Task: estimate the DFT (PBEsol) result for diffusion of the interstitial B in bulk CsCl-type RhAl (remark: not checked against measurements).
Answer: migration energy 0.56 eV

Q: What does TASK on r²SCAN geometries give for α-Ga2O3:Ta (R-3c) with Ta_Ga on 3.12% of Ga sites, 1.3×10²¹ cm⁻³ (dopants neutral and periodically arranged, cell fixed at undoped r2SCAN, Wyckoff site symmetry 1, no SOC) (remark: not checked against measurements; another form is close in energy, and other methods may prefer it; dopant states pin the Fermi level, so the carrier count is an estimate)?
A: The εF − εc for rigid undoped-host bands at matched electron concentration is 0.904 eV and the DOS at the Fermi level in the rigid-band approximation (undoped host, same electron density) is 1.5e+21 per eV per cm³.

Q: What does G0W0@ωB97X-D3(BJ)//ωB97X-D3(BJ) give for gaseous Hf(NMe2)3(OAc) (name: (acetato)tris(dimethylamido)hafnium) (remark: not checked against measurements)?
A: The binding energy of occupied level 13 counted down from the HOMO, degenerate levels counted once is 14.8 eV, the binding energy of occupied level 14 counted down from the HOMO, degenerate levels counted once is 15.0 eV, the binding energy of occupied level 15 counted down from the HOMO, degenerate levels counted once is 15.4 eV, the binding energy of occupied level 16 counted down from the HOMO, degenerate levels counted once is 15.7 eV, the binding energy of occupied level 17 counted down from the HOMO, degenerate levels counted once is 16.1 eV and the binding energy of occupied level 18 counted down from the HOMO, degenerate levels counted once is 16.4 eV.

Q: What does harmonic transition-state theory on optB88-vdW//rev-vdW-DF2 give for the reaction Sc(acac)3* + H* → Sc(acac)2* + Hacac* on Al/Sc-terminated Al3Sc(111) precovered with 6.9 H per nm² (2.03 nm² cell, Hacac: acetylacetone (enol), acac: acetylacetonate) (remark: the same calculation in rev-vdW-DF2 missed its lab check on clean surfaces' barriers; the saddle has no imaginary mode on a rigid slab; the layer rearranges into a higher form than its reference, and a lower one may exist; the search may have missed a lower arrangement of the layer; the barrier may be too low, as DFT didn't follow the whole path; DFT didn't follow the whole path; may be too fast, as any rise to the separated fragments isn't counted)?
A: The log10 of the forward rate constant in s⁻¹ at 200 °C, per site at unit coverages is -11.8, the log10 of the forward rate constant in s⁻¹ at 300 °C, per site at unit coverages is -7.5 and the log10 of the forward rate constant in s⁻¹ at 400 °C, per site at unit coverages is -4.5.

Q: What does optB88-vdW//rev-vdW-DF2 give for the reaction 3/2 [RhCl(CO)2]2(g) + 11/4 Si2H6(g) → Rh3Si4(s) + 3/2 SiCl2(g) + 6 CO(g) + 33/4 H2(g) (remark: this method missed its lab check, putting depositions too far uphill)?
A: The ΔEel for the reaction is -0.70 eV.

Task: estimate the rev-vdW-DF2 result for Rh(1,5-cyclooctadiene)* → Rh(cyclo[CH2CH2CHCHCH2CHCHCH])* + H* on the Rh(100) surface (cod: 1,5-cyclooctadiene).
Answer: stretched C-H bond length in the TS geometry (bond breaking) 1.48 Å, abs(ν_imag) at the TS, rigid slab 494 cm⁻¹, total net Bader charge of the adsorbed species in the TS geometry 0.11 e and ΔE_ZPE‡ for the forward reaction -0.20 eV

Q: What does hybrid DFT (HSE06) give for N on As's site next to interstitial H in zinc-blende GaAs (F-43m) (net spin 1 μB at charge 0 and 0 μB at charge -1, in a metastable form at charge -1) (remark: such values missed their lab check)?
A: The emission bandwidth at 0 K for hole capture by a center of charge -1 is 0.18 eV.

Task: estimate the r²SCAN+rVV10 result for the m-WO3(001)-supported Ru_6 cluster (bare support) (most stable 3D or vertical isomer).
Answer: d_min(Ru-Ru) in the cluster 2.25 Å, shortest bond length to surface O 2.02 Å, Bader net charge on the supported cluster (positive = electron-deficient) 1.79 e, sum of the Hirshfeld spin moments of the cluster atoms 0.3 μB and E_adh (vs. isolated cluster at its as-adsorbed geometry, positive if bound) 8.55 eV

Task: estimate the rev-vdW-DF2//r²SCAN+rVV10 result for the reaction SiCl3* → SiCl2* + Cl* (further dissociation; following Si2Cl6 → SiCl3* + SiCl3*; the grafted Si is bonded to one N of the surface; SiCl3 = trichlorosilyl) on bare β-Si3N4(0001) (1.50 nm² cell) (remark: not checked against measurements; other bonds change too; the starting surface has a lower form).
Answer: reaction energy ΔE -2.68 eV

Task: estimate the r²SCAN ΔSCF on r²SCAN+rVV10 geometries result for an Al atom (bonded to 2 C and Cl, and to O of the surface) of intact adsorbed AlMe2Cl on (OH + H)/AlN(10-10) (one Al-OH bond per top Al, one N-H bond per top N) (adsorbed at a surface density of 1.08 × 10¹⁴ per cm²) (remark: not checked against measurements; the surface is metastable, as it has a lower form).
Answer: Al 2p3/2 BE shift from the vapor-phase Me2AlCl value for Al with bonds to 2 C and Cl -2.51 eV, initial-state contribution to the Al 2p3/2 core-level shift relative to Al bonded to 2 C and Cl in gaseous AlMe2Cl -1.41 eV and final-state (screening) contribution to the Al 2p3/2 core-level shift relative to Al bonded to 2 C and Cl in gaseous AlMe2Cl -1.10 eV

Q: What does LAK on r²SCAN geometries give for an O atom (bonded to 4 Ga at 1.92 to 2.24 Å) in amorphous Ga2O3 (sample 5, generated by quenching, no defect introduced) (remark: such values missed their lab check; a learned potential made the glass; the sign means little, as η is near 1)?
A: The ¹⁷O quadrupolar coupling constant C_Q is 2.52 MHz.

Q: What does DFT (r2SCAN) give for an In atom (bonded to 6 O; 3.76 Å from the defect) (the lower in shift of 2 such) at an O vacancy holding two H (charge 0; as two H on metals; the missing O was bonded to 4 In; nearest metals In at 2.1 Å, In at 2.2 Å, In at 2.4 Å, In at 2.6 Å and In at 3.8 Å) in In-Ga-Zn oxide (amorphous, 3:1:1 metal atomic ratio) (remark: not checked against measurements; a learned potential made the glass; the structure isn't a minimum in HSE06; with the core hole its sign may differ)?
A: The initial-state ΔBE(In 1s) vs. the In mean in the defect-free film is -0.14 eV and the change in the atom's initial-state In 1s binding energy on introducing the defect is -0.12 eV.

Task: estimate the r²SCAN+rVV10 result for the reaction Si-C + CH3OH → Si-OCH3 + H-C of one molecule with one Si-C bond in amorphous silicon oxycarbide with 9% C and no H (modelled as Si42C10O64) (at one 1.97 Å bond picked for a low product, with the attacked Si bonded to 3 O and 1 C, and the leaving C to 4 Si at angles of 100°, 110° and 111° to the bond, at the transition state) (remark: the glass is a bond-switching model; other bonds change too; the highest of 3 saddles; the H passes by way of another atom; a higher saddle may lie on the way).
Answer: wavenumber of the imaginary mode with the remaining glass immobilised 74 cm⁻¹, interatomic distance from the attacked Si center to the leaving-group C 2.19 Å, internuclear distance r between the attacked silicon and the oxygen of the attacking molecule 1.82 Å, distance between the attacking molecule's oxygen and the transferring hydrogen 1.45 Å and distance of the transferred hydrogen atom from the leaving carbon atom 3.07 Å

Task: estimate the r²SCAN+rVV10 result for zinc blende AlN with Be on 12.5% of the cation sites and Ti on 12.5% of the cation sites (stress-free, one quasi-random Al36Be6Ti6N48 cell) (remark: not checked against measurements).
Answer: a lattice parameter 4.353 Å

Q: What does r²SCAN on r²SCAN+rVV10 geometries give for a Ta atom (bonded to 5 N) of intact adsorbed Ta(NMe2)5 on monoclinic HfO2 (-111) surface after fluorination (18.3 × 10¹⁴ F atoms/cm²) (adsorbed at a surface density of 0.76 × 10¹⁴ per cm²) (remark: the surface is metastable, as it has a lower form; a bond of the surface opens)?
A: The Q_Bader of Ta (ground state) is 2.51 e, the final-state Bader charge of Ta, including the core-hole charge is 2.22 e and the gain in QTAIM electron population of the adsorbate due to the core hole (exaggerates the charge transfer) is 0.10.

Q: What does DFT (r2SCAN) give for tantalum trialuminide (I4/mmm, tetragonal) (D0₂₂ structure, (001)[010] shear at a constant hydrostatic pressure of 8 GPa, other stresses relaxed, stress and strain measured from the pressurized state)?
A: The length of the most stretched Ta–Al bond at 0% shear strain is 2.812 Å, the length of the most stretched Ta–Al bond at 1.4% shear strain is 2.834 Å, the length of the most stretched Ta–Al bond at 3.5% shear strain is 2.868 Å, the length of the most stretched Ta–Al bond at 7% shear strain is 2.930 Å, the length of the most stretched Ta–Al bond at 10.5% shear strain is 2.999 Å and the length of the most stretched Ta–Al bond at 14% shear strain is 3.075 Å.

Task: estimate the TASK on r²SCAN geometries result for heavily antimony-doped InAs (F-43m, 1.1×10²¹ dopant atoms/cm³ on 6.25% of the arsenic sites) (periodic doping, neutral charge state, lattice vectors held at pristine r2SCAN+rVV10 values, SOC off) (remark: not checked against measurements).
Answer: free carriers per dopant in the host bands 0.00

Task: estimate the LC-ωPBE-D3(BJ)/SMD//B3LYP-D4 result for Ge-O bond breaking by HF(aq) plus H3O⁺(aq) in GeO2 modeled as a GeF3-OGe(OH)3 cluster (associative mechanism, 3 additional explicit waters, preformed etchant complex at 1 mol/L) (remark: this method missed its lab check; the change with temperature is unreliable).
Answer: log10 of the Eyring rate constant per bond (s⁻¹) at 80 °C and 1 M preassociated etchant 6.5

Q: What does RPBE on rescaled r²SCAN geometries give for a free-standing [001] NW (diameter 0.41 nm) of hafnium disilicide (Cmcm, orthorhombic) (3 atoms/cell, cell formula HfSi2) (remark: functionals differ widely on its moments; another spin state competes)?
A: The Fermi-level DOS per atom is 1.38 states/(eV atom).

Q: What does r²SCAN-D4/SMD//B3LYP-D4 give for the aqueous cleavage of the Si-O bond of Si(OH)3-OSO2OH (a cluster model of SiO2 in sulfuric acid) by OH⁻ with N(CH3)4⁺ (associative mechanism, 3 additional explicit waters, preformed etchant complex at 1 mol/L) (remark: this method missed its lab check; no saddle was found, so a constrained structure stands in for it)?
A: The Gibbs free energy of TS2 (Si–O bond cleavage with H transfer) relative to the separated reactants at 25 °C is -101.1 kJ/mol.

Q: What does ωB97X-D3(BJ) give for the reactant complex of the gas-phase oxidative addition IrH(PF3)3 + CH3CH2I → IrH(C2H5)I(PF3)3 (singlet)?
A: The entropy minus the summed entropies of the isolated reactants, all at 1 bar and 298 K is -186.4 J/(mol K) and the total Hirshfeld charge of the reactant 1 fragment is -0.24 e.

Task: estimate the harmonic transition-state theory on r²SCAN+rVV10//rev-vdW-DF2 result for cyclo[CH2CH2CH2CHCH]* ⟶ cyclo[CH2CH2CHCHCH]* + H* on Ni2Al3(10-11) with Al termination (remark: the same calculation in rev-vdW-DF2 missed its lab check on barriers).
Answer: log10 of the forward rate constant in s⁻¹ at 200 °C 3.5, log10 of the forward rate constant in s⁻¹ at 300 °C 5.2, log10 of the forward rate constant in s⁻¹ at 400 °C 6.4, log10 of the reverse rate constant in s⁻¹ at 300 °C, per site at unit coverages 4.2 and log10 of the reactive sticking probability at 300 °C 0.0

Q: What does RPBE on rescaled r²SCAN geometries give for an unsupported 1.16-nm-thick nanosheet with (0001) faces, made of Al3Ir (P6_3/mmc, hexagonal) (9 atomic layers, Al termination on both faces, as-cut d12 = 1.32 Å to the mixed Al/Ir subsurface layer)?
A: The highest atom-resolved magnetic moment is 0.12 μB, the algebraically smallest magnetic moment on any atom (largest moment defined as positive) is 0.00 μB and the signed sum of atomic magnetic moments in the 12-atom cell is 0.45 μB.

Task: estimate the r²SCAN-D4/SMD//B3LYP-D4 with no outer waters result for the aqueous conversion of [ScF3(OH)(H2O)2]⁻ (distorted octahedral, singlet) to [ScF3(OH)(H2O)]⁻ (trigonal bipyramidal, singlet) (balanced by liquid water) (remark: not checked against measurements).
Answer: standard-state Gibbs free energy change (25 °C) 6.3 kJ/mol